Calculations on the (100) surface of RbHg2In4 in I4/mmm with r²SCAN+rVV10 (remark: perhaps lowered by a distortion) yield a surface energy of 0.38 J/m2.